Computed values

compound, symmetry, theory, remark, result
IrTiGe, "Pnma, no. 62", r2SCAN meta-GGA, -, density 11.37 g/cm³; energy above competing phases -79 meV/atom; cohesive energy 6.01 eV/atom; states at Fermi level 0.77 per eV per atom
BaNaAs, "P6̄2m, no. 189", "r²SCAN+rVV10 with independent particles and HSE06's gap, where absorption reaches 1 per μm", -, photon energy at which absorption reaches 1 per μm 1.62 eV
Ir₂Ti₃B₂, "Cmmm, no. 65", r2SCAN meta-GGA, -, formation energy -1.01 eV per atom
Bi₂Pt₂Li₃, "P4̄m2, no. 115", r2SCAN meta-GGA, -, net magnetic moment 0.00 μB per atom
ordered Na₁.₅Li₀.₅F, "R3̄m, no. 166", r²SCAN+rVV10, -, share of sunlight that a flat surface absorbs 32 %; plasmonic quality −ε1/ε2 at 633 nm 4.79; reflectance at 633 nm 68 %
ordered HfNI₀.₅Br₀.₅, "Pmm2, no. 25", r2SCAN meta-GGA, -, mean electron effective mass 0.48 electron masses
Ca4GeS5, I4/mmm, HSE06 hybrid DFT, -, calculated least direct gap 1.57 eV; density 2.90 g/cm³; energy above competing phases 63 meV/atom
CdTcB₄, "Pbam, no. 55", r2SCAN meta-GGA, -, volume 10.1 Å³ per atom
ZnInGaTe4, I-4, HSE06 hybrid DFT, -, calculated band gap 1.40 eV
CsBr₂F, "Pmc2₁, no. 26", r2SCAN meta-GGA, -, volume 31.8 Å³ per atom
Pt₄Th₃Sb₄, "I4̄2m, no. 121", "r²SCAN+rVV10 with independent particles and r²SCAN+rVV10's gap, where absorption reaches 1 per μm", "by direct transitions alone, 0.32 eV above the indirect gap", photon energy at which absorption reaches 1 per μm 0.84 eV
AlO₂H, "Pmn2₁, no. 31", GLLB-SC, -, calculated excess of the least direct gap over the band gap in GLLB-SC 0.00 eV